| compound | symmetry | functional | result |
|---|---|---|---|
| tetragonal YMo2Al4 | I4/mmm | r²SCAN | mean Bader basin volume (Y) 15.3 Å³; mean Bader basin volume (Mo) 21.8 Å³; mean Bader basin volume (Al) 15.4 Å³ |
| triclinic C24H23BrO3 | P1 | r²SCAN+rVV10 | electrons per atom (filled shells, Br 4p) 5.1; band centre from the valence band top (filled shells, Br 4p) -2.42 eV |
| KNdS2 | R-3m | r²SCAN+rVV10 | shear modulus 29.0 GPa; Young's modulus 71.8 GPa; Poisson ratio 0.24; density 3.74 g/cm³; hydrostatic bulk modulus 44.8 GPa; universal anisotropy index 0.54 |
| rhombohedral Fe3C | R-3c | r²SCAN | nearest neighbours (Fe–C) 1.93 Å |